Computed values

orthorhombic KH₃Se₂O₆ in Pbcn, no. 60, on the r2SCAN+rVV10 structure by B3LYP => theoretical E_g (direct) 6.43 eV; vs experiment: optical gap 4.88 eV (single crystal, 293 K, optical absorption edge)
beta-MnS in F-43m by revTPSS => theoretical E_g (direct) 1.51 eV
CaC2-type BaO₂ by DFT-HSE06 => theoretical E_g (direct) 3.72 eV
orthorhombic CsSmCdSe₃ in Cmcm, no. 63 by DFT-PBE (remark: 4f levels left out) => theoretical E_g (direct) 2.02 eV; vs experiment: band gap 2.45 eV (single crystal, (001) face)
RbBa2P5O15 in Pc, on the r2SCAN structure by DD-r2SCANH with spin-orbit coupling => theoretical E_g (direct) 9.62 eV
orthorhombic PbB₄O₇ in Pmn2₁, no. 31 by HSE06+D3 => theoretical E_g (direct) 6.36 eV
orthorhombic ZrI₃ in Pmmn, no. 59 by HSEsol => theoretical E_g (direct) 0.98 eV
monoclinic WO3 in P21/c, on the r2SCAN structure by G0W0 from r2SCAN => theoretical E_g (direct) 3.12 eV; vs experiment: smallest direct gap 3.5 eV (direct optical gap, photoelectrochemical)
SrCu2O2 in I41/amd, on the r2SCAN structure by HSE06 with spin-orbit coupling => theoretical E_g (direct) 3.14 eV; vs experiment: band gap 3.3 eV (298 K)
rock-salt NaCl, on the r2SCAN structure by QSGW with the vertex => theoretical E_g (direct) 8.81 eV; vs experiment: band gap 8.5 eV (NaCl structure, approximate value)
monoclinic RbAuCl₄ in C2/c, no. 15, on the r2SCAN+rVV10 structure by G0W0 from HSE06 => theoretical E_g (direct) 4.85 eV
chalcopyrite CdSiP₂, on the r2SCAN structure by G0W0 from HSE06 => theoretical E_g (direct) 2.33 eV; vs experiment: smallest direct gap 2.65 eV (298 K)